{"formula": "gallium nitride", "sg": "F-43m, #216", "case": "slip by 1/2[110] on the (001) plane, interplanar spacing 1.12 Å at the slip plane", "xc": "HSE06 on r2SCAN geometries", "remark": "not checked against measurements", "unstable stacking fault energy (also relaxed sideways) [mJ/m²]": 5018}
{"formula": "BAs", "sg": "F-43m", "case": "slip by 1/2[1-10] on (111), in the shuffle set, with 2×10²⁰ free holes per cm³", "xc": "PBEsol on r2SCAN geometries", "remark": "not checked against measurements", "unstable stacking fault energy (relaxed only along the normal) [mJ/m²]": 2919}
{"formula": "boron nitride", "sg": "F-43m, #216", "case": "slip by 1/6[11-2] on the (111) plane, glide set, n = 10×10²⁰ cm⁻³", "xc": "HSE06 on r2SCAN geometries", "remark": "not checked against measurements", "unstable stacking fault energy (relaxed only along the normal) [mJ/m²]": 3579, "fault energy after the whole slip (relaxed only along the normal) [mJ/m²]": 271}
{"formula": "ZnTe", "sg": "F-43m", "case": "slip by 1/2[1-10] on (111), in the shuffle set, under 3% tensile strain along the plane's normal, counting the work against that constant stress", "xc": "PBEsol on r2SCAN geometries", "remark": "not checked against measurements", "unstable stacking fault energy (also relaxed sideways) [mJ/m²]": 656}
{"formula": "dinickel silicide", "sg": "Pnma, #62", "case": "slip on (101) with slip vector [010], 0.77 Å gap between the atomic planes sheared past each other, unit cell with b < a < c", "xc": "RPBE on r2SCAN geometries", "remark": "not checked against measurements", "unstable stacking fault energy (also relaxed sideways) [mJ/m²]": 618}
{"formula": "cobalt disilicide", "sg": "Fm-3m, #225", "case": "slip on (001) with slip vector [100], interplanar spacing at the slip plane 1.30 Å, 2% biaxial tensile strain in the slip plane", "xc": "r2SCAN", "remark": "not checked against measurements", "unstable stacking fault energy (also relaxed sideways) [mJ/m²]": 1879, "fraction of the slip at the energy's maximum (also relaxed sideways)": 0.25}
{"formula": "ruthenium aluminide", "sg": "Pm-3m, #221", "case": "slip by 1/2[1-11] on the (110) plane", "xc": "r2SCAN", "remark": "not checked against measurements; this method probably overstates the magnetism", "unstable stacking fault energy (also relaxed sideways) [mJ/m²]": 1005, "fraction of the slip at the energy's maximum (also relaxed sideways)": 0.45}
{"formula": "aluminum nitride", "sg": "F-43m, #216", "case": "slip by 1/2[110] on the (001) plane, interplanar spacing 1.09 Å at the slip plane", "xc": "PBEsol on r2SCAN geometries", "remark": "not checked against measurements", "unstable stacking fault energy (also relaxed sideways) [mJ/m²]": 4658}